Calculated properties

AgPt$_{2}$Zn$_{2}$, slab cut parallel to the (100) plane, ≈7-Å-thick layer with the outermost Pt substituted by Rh, indices in the ordered crystal's lattice basis | HSE06 hybrid DFT | theoretical bandgap energy 0.00 eV
orthorhombic BiSn$_{2}$Sr$_{2}$(110) (Cmmm), 4.4 Å thick film | HISS | theoretical bandgap energy 0.00 eV
trigonal AcBi$_{2}$KLi$_{2}$(11-20) (P-3m1), 7.3 Å thick film | HSEsol | theoretical bandgap energy 0.98 eV
trigonal Cl$_{2}$GeY$_{2}$ (P-3m1), freestanding sheet, 2 layers thick | LDA (VWN) (remark: doubtful: the gap is so narrow that the bands may be crossed or inverted) | theoretical bandgap energy 0.06 eV